{"compound": "ZnAuPdMg", "space_group": "F-43m, #216", "method": "PET-OMat-S (machine-learned potential)", "B_0 [GPa]": 105}
{"compound": "RhSc3Y3Si2", "space_group": "P-62m, #189", "method": "r²SCAN", "length of lattice vector a [angstrom]": 7.481, "cell length c [angstrom]": 4.201, "density ρ [g/cm³]": 4.573, "average nearest-neighbor distance [angstrom]": 2.903, "Si–neighbour distance averaged over the 9 closest atoms [angstrom]": 3.018}
{"compound": "Mo10NbTa3Ti2", "space_group": "Pmmm, #47", "method": "MACE-MPA-0 (machine-learned potential)", "B_0 [GPa]": 247}
{"compound": "MoNb2HfB4", "space_group": "C2/m, #12", "method": "PBEsol", "DOS within ~0.4 eV of E_F [states/eV per atom]": 0.259}
{"compound": "SnMnTl2Te4", "space_group": "I-42m, #121", "system": "neutral vacancy on the manganese sublattice, 32-atom cell", "method": "r²SCAN", "remark": "not the ground state", "total magnetic moment per cell [Bohr magnetons]": 13.07, "maximum local spin moment [Bohr magnetons]": 4.457}
{"compound": "RbK5AsBi", "space_group": "P-6m2, #187", "method": "MACE-MPA-0 (machine-learned potential)", "Debye temperature (elastic) [K]": 127.2}
{"compound": "PdNiGe", "space_group": "P4/nmm", "system": "As substituting for Pd, 1 in 8", "method": "HSE06", "substitution energy [eV]": 2.85}
{"compound": "Cu4LaCa2Si4", "space_group": "Immm, #71", "system": "neutral vacancy on the copper sublattice (3-fold site), 33-atom cell, from the pure elements", "method": "HSE06", "remark": "doubtful: it includes the strain energy of another functional's geometry", "E_f [eV]": 1.26}